Computed values

- Ir substituting for one Cu atom in the first layer of the Cu(110) surface: RPBE on rescaled rev-vdW-DF2 geometries (remark: the same calculation in rev-vdW-DF2 missed its lab check on pure metals) substitution energy of Ir for Cu relative to bulk Ir and bulk Cu 1.14 eV, solute segregation energy (zero at the corresponding site 3.7 Å deep, negative where this site is more stable) 0.94 eV